DFT results

- Rb4SnO4 (rubidium tin oxide) [P-1]: DFT-r2SCAN bulk modulus K 34 GPa
- PtAlO2 (platinum aluminum oxide) [R-3m]: DFT-r2SCAN ⟨V_Bader⟩(Pt) 16.6 Å3, ⟨V_Bader⟩(Al) 3.1 Å3, ⟨V_Bader⟩(O) 10.9 Å3